Simulation summary

Crystal	Symmetry	Case	Method	Remark	Result	expt.
ZrMo2Te6	P-31m, trigonal	-	optB88-vdW	-	DOS near E_F (about ±0.2 eV) 0.608 states/eV per atom	-
Y2PdGe	Amm2, orthorhombic	-	WC	-	DOS near E_F (about ±0.2 eV) 0.536 states/eV per atom; average Fermi velocity 3.300 10⁵ m/s	-
rhodium	P6_3/mmc, hexagonal	-	r2SCAN	-	DOS near E_F (about ±0.2 eV) 1.413 states/eV per atom; Hill-averaged shear modulus G_H 142.8 GPa; aggregate Young's modulus Y (VRH) 366.6 GPa; energy relative to fcc 22.10 meV/atom; ν_VRH 0.284; longitudinal sound velocity v_l (polycrystalline) 6.179 km/s	Rh (Fm-3m): Poisson's ratio = 0.27, longitudinal speed of sound = 6190 m/s; Rh (fcc, Fm-3m): shear modulus = 147 GPa (298 K, annealed), Young's modulus = 386 GPa
W2Nb	Cmcm	+2.4% biaxial strain in the (100) plane, other dimensions held	MS2	-	DOS near E_F (about ±0.2 eV) 0.457 states/eV per atom	-
Ga3NSb2	I-4m2, tetragonal	-	TM	-	DOS near E_F (about ±0.2 eV) 0.306 states/eV per atom	-
HfFeNiSi2	I-4m2, tetragonal	-	PBEsol	-	DOS near E_F (about ±0.2 eV) 0.577 states/eV per atom	-
Cr3Si	Fm-3m	+1.6% uniaxial strain along [001], other dimensions held	r²SCAN-L	doubtful	DOS near E_F (about ±0.2 eV) 0.518 states/eV per atom; average Fermi velocity 2.657 10⁵ m/s; spin polarization near E_F -88.21 %; largest single-site spin moment (m_max) 1.671 μB; E(ε) − E(0) 1.960 meV/atom; σ (uniaxial, tension positive) 4.731 GPa	-
BaPdGe3	I4mm, tetragonal	under uniaxial strain of -3% in the [110] direction	optB88-vdW	-	DOS near E_F (about ±0.2 eV) 0.405 states/eV per atom; E(ε) − E(0) 5.300 meV/atom; σ (uniaxial, tension positive) -2.549 GPa	-
Ta5NbCN2	P3m1, trigonal	-	TM	doubtful	DOS near E_F (about ±0.2 eV) 0.376 states/eV per atom	-
Ba2RuZnN	P4/mmm	-	PBEsol	-	DOS near E_F (about ±0.2 eV) 0.532 states/eV per atom; Hill-averaged shear modulus G_H 29.64 GPa; aggregate Young's modulus Y (VRH) 76.83 GPa; C11 104.9 GPa; C12 13.79 GPa; C13 26.17 GPa	-
TiNiCoAl	F-43m, cubic	8 GPa	r2SCAN	-	DOS near E_F (about ±0.2 eV) 0.849 states/eV per atom; average Fermi velocity 2.791 10⁵ m/s	-
Hf2Ru	P-3m1, trigonal	-	PBEsol	-	DOS near E_F (about ±0.2 eV) 1.190 states/eV per atom	-
AuB3	P-6m2, hexagonal	-	r2SCAN	-	DOS near E_F (about ±0.2 eV) 0.043 states/eV per atom; direction-averaged Drude plasma frequency 3.469 eV; in-plane Drude plasma frequency 3.340 eV; Drude plasma energy ħω_p along the c axis 3.713 eV; ρ_0λ averaged over transport directions 40.82 10⁻¹⁶ Ω m²; basal-plane resistivity scaling figure of merit (ρ_0λ) 44.47 10⁻¹⁶ Ω m²	-
MgVGe	P4/nmm	at 6 GPa	PBEsol	-	DOS near E_F (about ±0.2 eV) 0.494 states/eV per atom	-
TiPdCoGa	F-43m, cubic	-	HSE06	-	DOS near E_F (about ±0.2 eV) 0.200 states/eV per atom; spin polarization near E_F 58.55 %; largest single-site spin moment (m_max) 1.878 μB	-
NiCo2Al3	P4/mmm	-	WC	-	DOS near E_F (about ±0.2 eV) 0.580 states/eV per atom	-